Calculated properties

| formula | symmetry | case | method | remark | E_vac − E_F [eV] |
|---|---|---|---|---|---|
| RuV8 | No. 139 | (101) face, film thickness 11.2 Å | r2SCAN+SOC | - | 3.8 |
| PdNiSn2 | P-3m1 | (10-10) surface, 10.4 Å film | AM05 | - | 4.1 |
| Ag2Pd7 | - | slab model of the (10-11) surface, ~11 Å thick ({311} of the parent cubic lattice), outermost Ag replaced by Au | r²SCAN | - | 5.1 |
| ZnPd4Pt4 | No. 139 | (100) face, film thickness 8.2 Å | r²SCAN | - | 4.9 |
| NbTa2O6 | No. 136 | (001) face, film thickness 13.0 Å | r²SCAN | - | 3.4 |
| Mo3Ta4 | No. 166 | (0001) face, film thickness 6.5 Å | optB88-vdW | - | 4.0 |
| Mo2W2Nb3 | No. 166 | (10-11) face, film thickness 3.8 Å | HISS | - | 4.0 |
| ordered GaTe0.5Se0.25S0.25 | - | neutral Ga vacancy (site 6 of 8) in a sheet, 32-atom simulation cell | TM | doubtful | 5.2 |
| W2Nb2TaSi10 | No. 69 | (010) face, film thickness 8.0 Å | GGA-PBEsol | - | 4.3 |
| ZnV2N | No. 166 | (11-20) face, film thickness 8.6 Å | HSE | - | 3.7 |
| ZrSeTe | - | two-dimensional (2D) nanosheet | GGA-PBEsol | - | 5.1 |
| Ti3Cu2 | I4/mmm | (110) surface, 8.7 Å film | HSE | - | 4.4 |
| RuMoNb6 | No. 139 | (100) face, film thickness 9.1 Å | GGA-PBEsol | - | 4.4 |
| Co3Zn2Ge2 | R-3m | (0001) surface, 19.3 Å film | TASK | - | 3.8 |
| Mg2LaZn2Sn2 | R-3m | (11-20) surface, 7.0 Å film | HSE | - | 3.7 |
| ordered Ta0.8Nb0.2C | - | slab model of the (001) surface, about 9 Å thick, with hafnium in place of the outermost tantalum | GGA-PBEsol | - | 3.5 |
| GaZnCa6 | No. 139 | (100) face, film thickness 5.2 Å | DFT-LDA | - | 2.9 |
| Ga5Cu2Ba | No. 71 | (010) face, film thickness 17.7 Å | optPBE-vdW | - | 4.1 |
| CuSn2 | Fm-3m | (111) surface, 11.1 Å film | DFT-LDA | - | 4.3 |
| ordered InP0.4Sb0.6 | No. 71 | (010) face, film thickness 5.8 Å | GGA-PBEsol | doubtful | 4.8 |
| In2Ni | No. 70 | (010) face, film thickness 9.4 Å | DFT-LDA | - | 4.2 |
| Cu4Al | - | (110) film, about 12 Å thick ({210} on the underlying cubic axes) | r²SCAN | - | 4.3 |
| Cd2HgO3 | R-3m | (10-10) surface, 4.9 Å film | r2SCAN+D4 | - | 5.0 |
| NiCo2Rh | No. 156 | (11-20) face, film thickness 3.8 Å | r²SCAN | - | 4.5 |
| Ag2RhMg6 | No. 164 | (10-10) face, film thickness 8.0 Å | HSE | - | 3.7 |
| Ag3Mg | - | slab model of the (0001) surface, ≈7-Å-thick layer | HSE | - | 4.2 |
| Zr2Se3Te | - | sheet | GGA-PBEsol | - | 5.1 |
| CuSc3O | No. 63 | (110) face, film thickness 9.4 Å | r²SCAN | - | 3.1 |
| NbCoB2 | Pnma | (010) surface, 7.9 Å film | HISS | - | 4.5 |
| PdRh2Ti3 | No. 123 | (110) face, film thickness 8.2 Å | GGA-PBEsol | - | 4.3 |
| MoPt2-type Pt2W | - | (010) face, film thickness 7.9 Å | GGA-PBEsol | - | 5.3 |
| Au5ScY4 | No. 123 | (110) face, film thickness 9.9 Å | r2SCAN+SOC | - | 3.4 |